First-principles data

AlB5N6 [P-62m], +1.5% biaxial strain in the (0001) plane
functional: GFN1-xTB (tight binding)
strain energy: 12.13 meV/atom
mean in-plane stress σ∥ (positive = tensile): 12.09 GPa

zinc-blende indium bismuthide
functional: MS2
total energy with respect to the P4/nmm structure: 58.31 meV/atom

FeMnNi₃Pt₃ [P-4m2]
functional: SevenNet-l3i5 (machine-learned potential)
atomic volume: 12.7 Å³/atom

O₆Pb₂RuSb [P4/mmm], P = 4 GPa
functional: GGA-PBE
lattice parameter along the a axis: 5.782 Å
c: 3.926 Å
ρ_calc: 9.278 g/cm^3
avg. NN distance rNN: 2.154 Å
average of the 6 shortest interatomic distances from the Ru site: 2.042 Å